Computed values

According to PBEsol, Sc2In3N5 (Imm2) (remark: doubtful) has a static k value of 12.8.
According to HSE06, PdNiSn4 (#166) has a wavenumber of the lowest-lying optical phonon at the Brillouin zone centre (negative if imaginary) of 62.90 cm⁻¹.
According to HSE06, barium hexafluoroplumbate (BaPbF6) (#148) (strained +6.75% in shear between [1-100] and [0001]) has a calculated E_gap of 5.36 eV.
According to r2SCAN, Re5Ga (#65) ((100) in-plane biaxial strain of -1.5%) has an atomic volume of 14.5 A^3/atom.
According to optB88-vdW, HgPbCl6 (R-3) (remark: doubtful) has a hole effective mass mh* harmonically averaged over directions of 2.428 m_0.
According to PET-OMAD-S (machine-learned potential), LaPtIn3 (I4mm) (remark: doubtful: it relaxed to a cell whose proportions differ from the given one's by over 8%) has an isotropic shear modulus μ (Hill approximation) of 28.09 GPa, a VRH Young's modulus of 74.53 GPa, a c11 of 98.82 GPa, a c12 of 62.55 GPa, a c13 of 52.90 GPa and a c33 of 110.1 GPa.
At the r2SCAN level, ZrSiC2 (#186) shows a hole effective mass mh* harmonically averaged over directions of 0.292 m_0, an isotropic shear modulus μ (Hill approximation) of 50.49 GPa, a VRH Young's modulus of 137.4 GPa, a c11 of 277.0 GPa and a c12 of 91.35 GPa.
At the PBEsol level, Ti2NP (#194) (remark: without LO-TO splitting) shows an ω_max(Γ) of 566 cm⁻¹.
According to r²SCAN+D3(BJ), TiF (R-3m) (+2% biaxial strain in the (0001) plane, other dimensions held) (remark: doubtful: the average over energy may be far from the value at the Fermi level itself, and can even change the other way) has a D(E) averaged from about 0.2 eV below to about 0.2 eV above EF of 0.397 states/eV per atom and a Fermi-surface average of vF of 1.165 10⁵ m/s.
According to r²SCAN0, B2AsP (#156) ((3+3) SL) has a calculated E_gap of 2.48 eV.
At the rev-vdW-DF2 level, Nb8Ga (Fmmm) shows a calculated E_gap of 0.00 eV.
At the HSEsol level, half-Heusler ZrPtPb shows a calculated E_gap of 1.09 eV.